Calculated properties

Within PBEsol + Kubo-Greenwood, randomly distributed Ta vacancies in tantalum carbide (TaC) [Fm-3m] (24% of Ta sites, equivalent to 12.0 per 100 total lattice sites, no thermal vibrations, isotropic average) (remark: not checked against measurements; some light atoms bonded to each other) is found to have a ρ_res of 182 uOhm cm and a specific residual resistivity of the defects ρ0/c of 15 μΩ cm per % of sites.
Within r2SCAN ΔSCF, an O atom (neighbours Zn at 1.94 Å (which has 4 O), Zn at 2.04 Å (4 O), In at 2.16 Å (5 O), In at 2.17 Å (6 O); 3.98 Å from the defect) at an O vacancy (charge 0; the missing O was bonded to 1 In, 1 Ga and 1 Zn; nearest metals Zn at 1.6 Å, Ga at 1.9 Å, In at 1.9 Å, Ga at 2.6 Å and Ga at 3.0 Å) in amorphous InGaZnO4 (remark: not checked against measurements; a learned potential made the glass) is found to have a XPS chemical shift ΔEb of the O 1s level relative to its mean in the defect-free film of -0.76 eV.